DFT results

When germanium(IV) oxide (Pbca, No. 61) is calculated with HSE06 hybrid DFT, the calculated direct gap E_g,dir is 4.184 eV. In the lab, GeO2 (rutile, P42/mnm) shows a band gap of 4.68 eV.
We ran SevenNet-l3i5 (machine-learned potential) on Cd4SSe2Te (P4/mmm) (remark: without LO-TO splitting) and found that its ω_max(Γ) is 242 cm^-1.
We ran GGA-PBEsol on Ti₃Ir₂Si₃ (P6̄2m, No. 189) (keeping the Ti₃Ir₂Ge₃ lattice) and found that its density of states within about 0.2 eV of the Fermi energy is 0.743 states/eV per atom.
We ran r2SCAN meta-GGA on Cs₂Sr₂BiAs (P4mm, No. 99) (remark: without LO-TO splitting) and found that its ω_max(Γ) is 141 cm^-1.